| Crystal | Symmetry | System | Functional | Remark | Result |
|---|---|---|---|---|---|
| fivefold site of ScF3(100) | - | ligand transfer F* + BBr3 → Br* + BFBr2, which hands Br to a top Sc atom (originally bonded to 5 F), 1.62 nm² cell | transition-state theory on ωB97M-V//r²SCAN+rVV10 | r2SCAN+rVV10 missed its lab check on barriers; a higher saddle may lie on the way; a lower path may exist; the products lie above the transition state; the saddle covers only a later part of the step | log10 of the first-order rate constant in s⁻¹ for reaction of the adsorbed reactant at 150 °C 9.3; log10 of the first-order rate constant in s⁻¹ for reaction of the adsorbed reactant at 250 °C 10.0; log10 of the first-order rate constant in s⁻¹ for reaction of the adsorbed reactant at 350 °C 10.4 |
| a single F adatom on bare WC(0001), ending in W | - | - | RPBE | not checked against measurements | adatom adsorption energy, E_ads = E(slab+atom) − E(slab) − E(atom) -4.616 eV |
| unpassivated Ge(100) p(2×2) surface with buckled dimers | - | reaction ZnEt* → Zn* + Et* (further dissociation; following ZnEt2 → ZnEt* + Et*; the grafted Zn is bonded to one Ge of the surface), 1.28 nm² cell | r²SCAN+rVV10 | not checked against measurements | reaction barrier 0.41 eV; backward reaction barrier 0.87 eV |
| bilayer of SnSSe (S-Sn-Se from the bottom) on GaSe sliding from AbbA BaC to AbbA CbA stacking | - | sites lettered from the bottom, anions in capitals, strained to a common lattice | optB86b-vdW | not checked against measurements | cell parameter a 3.762 Å; change in the vacuum-to-vacuum electric potential difference, top minus bottom -19.2 mV; switchable 2D polarization (half the absolute change in out-of-plane dipole moment per unit area) 0.085 pC/m |
| bare anatase TiO2(101) | - | intact adsorbed EtCOOH, coverage 0.86 per nm² | r²SCAN on r²SCAN+rVV10 geometries | - | vacuum-level shift upon adsorption (vs. the adsorbate-free surface) -0.69 eV |
| amorphous InGaZnO_x (In/Ga/Zn molar ratio 1/2/1) | - | O atom (bonded to 3 In and 1 Ga; 3.16 Å from the defect) at an O vacancy (charge 0; the missing O was bonded to 1 In and 2 Ga; nearest metals Ga at 1.5 Å, Ga at 1.8 Å, In at 2.9 Å, In at 2.9 Å and Zn at 3.2 Å) | LAK on r²SCAN geometries | such values missed their lab check; a learned potential made the glass | ¹⁷O QCC (C_Q) 3.02 MHz |
| HfO2 | Pca21 | Ti on Hf's site next to a vacancy of O, charge -2, spin 1, on the O site with 4 Hf at a mean 2.18 Å, about C1 symmetry, nucleus: O with 3 Hf at 2.02 to 2.15 Å, 3.5 Å from the atom with the most spin | HSE06 | the electron may be partly the host's own | PAW-sphere p spin population of the atom 0.007 electrons |
| GaF3(01-12) with one added GaF3 unit | - | reaction Ga(OCH3)* + 2 F* → GaF2(OCH3)(g) at the added Ga atom (originally bonded to 6 F), 2.01 nm² cell | RPBE//r²SCAN+rVV10 | not checked against measurements; a state may be metastable | etch product desorption energy 1.25 eV |
| adsorbate-free Ir(111) | - | band of the antisymmetric C-H stretch of CH3 bonded to Si (6 modes per cell) at the reacting site before the step Cl* + SiMe3* → SiMe3Cl (earlier: SiMe3Cl dissociates at its bond to Cl), 1.0 nm² cell | rev-vdW-DF2 | not checked against measurements | infrared band strength per cell for out-of-plane polarisation 26 km/mol |
| the gas-phase ligand exchange ScHCl2 + BH3 → ScH2Cl + BH2Cl | - | - | ωB97X-D3(BJ) | - | ΔS_r(T = 298 K, P = 1 bar) 11.5 J/(mol K); ΔZPE_rxn -4.3 kJ mol⁻¹ |
| the gas-phase ion-pair formation e⁻ + SeCl(NMe2) → SeCl⁻ + NMe2⁺ (rearranged) + e⁻ | - | - | ωB97M-V//ωB97X-D3(BJ) | not checked against measurements | thermodynamic threshold (T = 0 K) 5.65 eV |
| bare GaN(10-10) surface | - | ordered monolayer of the phosphonic acid C12H27O3P (R-PO(OH)2 → RPO3H* + H*, R = dodecyl, H* on a surface anion), 3.04 molecules per nm², 1 per cell | BEEF-vdW on rev-vdW-DF2 geometries | not checked against measurements; protons moved, so the layer isn't quite the equation's product | reaction energy per molecule relative to the uncoated surface and gas-phase molecules (negative = favorable) -5.50 eV |
| adsorbate-free W(110) | - | C atom (bonded to H and 2 C, and to 3 W of the surface; one of 2 alike) of intact adsorbed MgCp2, coverage 0.88 per nm² | r²SCAN on r²SCAN+rVV10 geometries | partly dissociated, with a bond stretched by over 18% | Bader effective charge of carbon in the ground state -0.44 e; Q_Bader of C (final state, incl. core-hole charge) -1.20 e; Bader electrons gained by the adsorbate upon core-hole creation (overestimates the charge transfer) 0.80 |
| gallium zinc oxide (amorphous, 2 Ga per 1 Zn) | - | O atom (of those within 4 Å) whose 1s level changes most at an O vacancy (charge 0) | r²SCAN with half a core hole | such values missed their lab check; a learned potential made the glass; some sites include a lasting rearrangement of the glass | arithmetic mean of the oxygen K-edge onsets of 32 sites (defined at 0.25 Mb, 1 eV spectral broadening, energy axis calibrated with the measured ZnO peak) 532.31 eV; onset energy E_onset of the O K absorption edge at 0.25 Mb (smallest of 32 site values, 1 eV broadening, calibrated against the measured ZnO peak) 531.16 eV; highest O K-edge XAS onset energy among 32 sites (at a cross section of 0.25 Mb, broadened by 1 eV, aligned to the experimental ZnO peak) 533.13 eV; site-to-site variation in the oxygen K-edge onset (1σ, 32 sites) 0.50 eV; mean O K-edge leading-edge position at 0.25 Mb for the 11 sites with 2 Ga and 1 Zn in the first coordination shell (1 eV broadening, calibrated to the experimental ZnO peak position) 532.20 eV; arithmetic mean of the oxygen K-edge onsets of the 13 sites whose bonding environment is 3 Ga (defined at 0.25 Mb, 1 eV spectral broadening, energy axis calibrated with the measured ZnO peak) 532.57 eV |
| In2O3:Hf (Ia-3, [Hf] = 4.8×10²⁰ cm⁻³, 1.56% of In sites) | - | periodic array of neutral dopants, site beside 6 O, at the undoped r2SCAN lattice, site symmetry 2, no spin-orbit coupling | r2SCAN | not checked against measurements; another form is close in energy, and other methods may prefer it | ΔE on doping of the lowest split VBM level -0.153 eV; spectral weight w of the lowest-lying state split from the VB edge 10 %; energy of the second-lowest VBM-derived level in the doped crystal relative to the undoped VBM -0.011 eV; spectral weight in the next-to-lowest level arising from valence band edge splitting 87 % |
| a-Si2N2O | - | reaction Si-O + CH3OH → Si-OCH3 + H-O of one molecule with one Si-O bond, at one 1.63 Å bond picked for a low transition state, with the attacked Si bonded to 3 O and 1 N, and the leaving O to 2 Si at an angle of 122° to the bond | r²SCAN+rVV10 | this method missed its lab check on reaction energies; a learned potential made the glass; the attacked bond doesn't fully break | Δ_rG at 25 °C and gas partial pressures of 1 bar each 0.10 eV; Δ_rG at 400 °C and gas partial pressures of 1 bar each 0.82 eV; Δ_rG at 900 °C and gas partial pressures of 1 bar each 1.74 eV |